Simulation summary

With PBEsol (partly with r2SCAN force constants) + T-matrix and Boltzmann transport, we obtain for Cr on Si's site in 4H-SiC (P63mc) (4H polytype, hexagonal (h) Si site, neutral, 2 unpaired electrons, 1e20 defects/cm³) (remark: the same calculation in r2SCAN missed its lab check; leaves out scattering by the defect's spin or reorientation; from a small supercell, whose images affect the defect strongly) a mean phonon-defect scattering rate at 2 THz (mass perturbation only) of 0.065 ns⁻¹, a mean phonon-defect scattering rate at 3 THz (mass perturbation only) of 0.38 ns⁻¹, a mean phonon-defect scattering rate at 4 THz (mass perturbation only) of 1.5 ns⁻¹, a mean phonon-defect scattering rate at 6 THz (mass perturbation only) of 19 ns⁻¹, a mean phonon-defect scattering rate at 8 THz (mass perturbation only) of 73 ns⁻¹ and a mean phonon-defect scattering rate at 12 THz (mass perturbation only) of 37 ns⁻¹.